Computed values

| crystal | space group | system | functional | computed smallest direct gap [eV] |
|---|---|---|---|---|
| Ge2Sc2Se5 | P-3m1, No. 164 | nanosheet, 1L nanosheet | HSE06 | 1.391 |